Calculated properties

r2SCAN meta-GGA gives the (101̄0) face of Sc₂InN [P6₃/mmc] (8.4 Å thick film) a work function of 3.51 eV.
HSE06 hybrid DFT predicts that the (10-10) surface of RhZn2Al6 [P-62m] (18.4 Å film) has a work function of 4.52 eV.
r2SCAN meta-GGA gives the (101̄0) face of CrRh₂ [P6₃/mmc] (4.6 Å thick film) (remark: doubtful) a work function of 4.63 eV.
HSE06 hybrid DFT predicts that the (112̄0) face of Hf₂PSe [R3m] (7.2 Å thick film) has a work function of 3.80 eV.
r2SCAN meta-GGA predicts that a (11-20) film of SrCu3 (about 10 Å thick, with Au for the outermost Cu) has a work function of 3.37 eV.
DFT-LDA predicts that a (10-10) film of SnAs (about 10 Å thick, with Au for the outermost As) has a work function of 4.58 eV.
MS1 predicts that the (101̄0) face of Mg₆MnGa₂ [P6̄2m] (20.8 Å thick film) (remark: not the ground state) has a work function of 3.78 eV.
SG4 predicts that the (010) face of BaIn [Cmcm] (18.7 Å thick film) has a work function of 2.00 eV.
PBEsol+D3 gives the (100) face of ordered Cs₀.₇₅Na₀.₂₅Te [Immm] (8.6 Å thick film) a work function of 2.94 eV.
vdW-DF2 gives the Al_Cd defect in a sheet of CdI₂ (1 of 12 replaced) a work function of 4.71 eV.
HSE06 hybrid DFT gives the (001) face of Fe₂P [Pnma] (12.9 Å thick film) (remark: doubtful) a work function of 4.24 eV.
DFT (PBEsol) predicts that the (110) face of SrLa₄Se₅ [I4/mmm] (9.1 Å thick film) has a work function of 2.38 eV.
DFT (PBEsol) predicts that the (101) face of Ta₄FePt [P4/mcc] (5.9 Å thick film) has a work function of 4.38 eV.
r2SCAN meta-GGA predicts that the (100) face of Hf₄Ru₃Ir [I4/mmm] (11.4 Å thick film) has a work function of 4.44 eV.
MS1 predicts that the (111) face of Ir₃Rh [Pm3̄m] (8.8 Å thick film) has a work function of 5.47 eV.
DFT (PBEsol) predicts that the (010) face of Mg₂PtAg₃O₆ [C2/m] (13.8 Å thick film) has a work function of 4.81 eV.